## ordered La₄Sn₀.₂₅Si₂.₇₅(211) (space group P4̄)
r2SCAN results
surface energy σ: 0.98 J/m2

## Ag₁₆MnGe₇O₂₄(110) (space group P1)
r2SCAN results
surface energy σ: 0.74 J/m2

## aluminum orthotantalate(401̄) (space group C2/m)
r2SCAN results
surface energy σ: 0.97 J/m2

## AgCuCdSiS₄(116) (space group I4̄)
r2SCAN results
surface energy σ: 0.52 J/m2

## Rb₂Ga₂Sb₂O₇(0001) (space group P3̄m1)
r2SCAN results
surface energy σ: 0.21 J/m2

## BaAs₂(021) (space group Pc)
r2SCAN+rVV10 results
remark: may be polar
surface energy σ: 0.61 J/m2

## Tm2MgTiO6 (space group P21/c), (11-3) surface
r2SCAN results
surface energy σ: 1.49 J/m2

## Cr₄Al(321) (space group I4/m)
r2SCAN results
surface energy σ: 2.68 J/m2

## Mg₃Pd₃Zn₂(112̄3) (space group R3m)
r2SCAN results
surface energy σ: 1.15 J/m2

## calcium tetraboride(221) (space group P4/mbm)
r2SCAN+rVV10 results
surface energy σ: 2.12 J/m2

## Mg₄Al₃Ru(HPO₄)₄(PO₄)₄·8H₂O(100) (space group P1)
r2SCAN results
remark: may be polar
surface energy σ: 0.70 J/m2

## Sc4SbS3 (space group P63/mmc), (20-21) surface
r2SCAN results
surface energy σ: 0.99 J/m2

## LiNdTiO₄(100) (space group P4/nmm)
r2SCAN results
surface energy σ: 1.03 J/m2

## VZn6 (space group R-3), (10-11) surface
r2SCAN+rVV10 results
surface energy σ: 1.32 J/m2

## Pb₁₅SnTe₁₆(310) (space group Im3̄m)
r2SCAN results
surface energy σ: 0.25 J/m2

## Rb3MnBr5 (space group I4/mcm), (100) surface
r2SCAN results
surface energy σ: 0.15 J/m2

## Tl2Pb2Te3 (space group C2/c), (20-1) surface
r2SCAN+rVV10 results
surface energy σ: 0.33 J/m2

## NiAsO3 (space group P-31m), (2-1-11) surface
r2SCAN+U results
surface energy σ: 0.84 J/m2

## ordered CuAlSe₁.₅S₀.₅(001) (space group C2)
r2SCAN results
surface energy σ: 0.51 J/m2

## Ca2Ni16Ga (space group R3m), (21-31) surface
r2SCAN results
surface energy σ: 1.92 J/m2

## ordered Sr₀.₈₇₅Ca₀.₁₂₅CrO₄(011) (space group P1), treated as non-magnetic
r2SCAN results
surface energy σ: 0.38 J/m2

## TiRuGe(101) (space group Ima2)
r2SCAN results
surface energy σ: 1.88 J/m2

## Ti₃GaAl₂(101̄2) (space group P3̄m1)
r2SCAN results
remark: perhaps lowered by a distortion
surface energy σ: 1.54 J/m2

## Pt₅Ge(110) (space group C2/m)
r2SCAN results
surface energy σ: 1.52 J/m2